Simulation summary

* cubic ordered Sn$_{0.5}$Ge$_{0.5}$ [F-43m, No. 216], (110) slab, 11.0 Å layer with hydrogen surface passivation: DFT-PBE EA 4.16 eV
* monoclinic ordered W$_{0.25}$Mo$_{0.75}$O$_3$ [Pm, No. 6], N substitutional on O (site 10 of 12), x_N = 8.33%: DFT-PBE total spin magnetic moment of the cell 1 μB, largest local spin magnetic moment μ$_{spin}$ 0.874 μB
* GaAlAs2 [Pmn21], (100) surface, 6.1 Å film: DFT-r2SCAN calculated band-gap energy 0.63 eV
* GaBi [P4/nmm]: DFT-PBEsol ΔH$_f$ 0.04 eV atom⁻¹
* GaAl2As3 [Immm]: DFT-PBEsol volume per atom 18.4 Å³/atom
* hexagonal NbAl [P-6m2, No. 187], (11-20) slab, 7.3-Å-thick slab: DFT-PBEsol (remark: doubtful: it includes the strain energy of another functional's geometry) E$_{surf}$ 2.02 J m⁻²
* trigonal SnPb$_2$SeTe$_2$ [P-3m1, No. 164], (11-20) slab, 6.6-Å-thick slab: DFT-PBEsol WF 4.27 eV
* monoclinic ordered Ge$_{0.5}$Si$_{0.5}$O$_2$ [P2$_1$, No. 4], (001) slab, 7.1-Å-thick slab: DFT-PBE ionization potential 8.07 eV
* monoclinic NbSb$_2$ [C2/m, No. 12]: DFT-r2SCAN (remark: doubtful) DOS near E$_F$ (about ±0.2 eV) 0.128 states/eV per atom
* cubic HgLi$_3$ [Fm-3m, No. 225]: DFT-PBE lattice parameter a 6.563 Å, D$_{calc}$ 5.202 g/cc, nearest-neighbor distance averaged over all atoms 2.842 Å, minimum nearest-neighbour distance 2.842 Å [measured: a = 6.561 Å (BiF3 type (D03))]
* trigonal Ta$_2$Sn$_2$S$_6$TeSe [P3m1, No. 156]: rVV10 ΔH$_f$ -0.62 eV atom⁻¹
* monoclinic ZrO2 [P21/c], (001) surface, 5.3 Å film: DFT (LDA) ionization potential 7.39 eV